First-principles data

Compound, System, Theory, Remark, Result
free-standing (101) slab of polar orthorhombic (Pca21) Hf0.5Zr0.5O2 with 8 cation layers, "2 H2O adsorbed per side and 1 H⁺ moved to the negative side from the positive side for every 37 Å², alternately stacked Hf and Zr planes, polar direction parallel to c", r2SCAN+rVV10, not checked against measurements, "deviation of the cation interplanar spacing d_7,8 from its bulk value (planes indexed from the surface with positive polarization charge) -2.7 %"
free-standing (111) slab of polar orthorhombic (Pca21) ZrO2 with 10 cation layers, "polarization along c, 1 OH⁻ adsorbed on the positive surface and 1 H⁺ on the negative surface per 46 Å² cell", r2SCAN+rVV10, not checked against measurements, "deviation of the cation interplanar spacing d_7,8 from its bulk value (planes indexed from the surface with positive polarization charge) -0.1 %; deviation of the cation interplanar spacing d_8,9 from its bulk value (planes indexed from the surface with positive polarization charge) 0.1 %; deviation of the cation interplanar spacing d_9,10 from its bulk value (planes indexed from the surface with positive polarization charge) -0.4 %"
free-standing (011) slab of polar orthorhombic (Pca21) HfO2 with 8 cation layers, "polarization along c, 1 OH⁻ adsorbed on the positive surface and 1 H⁺ on the negative surface per 37 Å² cell", r2SCAN+rVV10, not checked against measurements, "deviation of the cation interplanar spacing d_7,8 from its bulk value (planes indexed from the surface with positive polarization charge) -9.8 %"